Simulation summary

1. La2Rh4NiAs3 in C222, Ge substituting for As (4-fold site), 1 in 9: GGA-PBEsol (remark: doubtful: it relaxed to a cell whose proportions differ from the given one's by over 8%) density of states N(E) averaged over approximately E_F ± 0.4 eV 0.825 states/eV per atom, spin polarization near E_F -2.82 %, net spin magnetisation per cell 0.629 μ_B, maximum local spin moment 0.143 μ_B
2. ScAsTe in Pnma, orthorhombic: GGA-PBEsol G_VRH 53.07 GPa, VRH-averaged elastic modulus E 129.9 GPa, Poisson's ratio ν_H in the Hill approximation 0.224, polycrystalline longitudinal sound velocity 4.843 km s⁻¹, v_t (polycrystal) 2.889 km s⁻¹, Debye temperature (elastic) 342.1 K
3. Si2CGe in Fmm2, orthorhombic, (100) surface, 12.2 Å slab: LDA computed band gap 0.77 eV
4. NbMo7 in R-3m, rhombohedral, neutral B interstitial (B_i), 32-atom host supercell: GGA-PBEsol density of states N(E) averaged over approximately E_F ± 0.4 eV 0.599 states/eV per atom
5. YbPdCu4 in F-43m, cubic: AM05 density of states N(E) averaged over approximately E_F ± 0.4 eV 0.291 states/eV per atom
6. Zr2VFe3 in R-3m, rhombohedral, substitutional Hf impurity at the Zr site (Hf_Zr), substitution level 1/8: r²SCAN (remark: doubtful) density of states N(E) averaged over approximately E_F ± 0.4 eV 0.767 states/eV per atom, spin polarization near E_F 19.86 %, net spin magnetisation per cell 15.77 μ_B, maximum local spin moment 2.450 μ_B
7. V3As2 in P4/m, tetragonal, substitutional Bi impurity at the As site (Bi_As) (8-fold site), substitution level 1/16: r2SCAN+rVV10 (remark: doubtful) density of states N(E) averaged over approximately E_F ± 0.4 eV 0.596 states/eV per atom, spin polarization near E_F 9.48 %, net spin magnetisation per cell 22.58 μ_B, maximum local spin moment 1.929 μ_B
8. PbAt2 in P63mc, hexagonal: mBEEF computed band gap 1.83 eV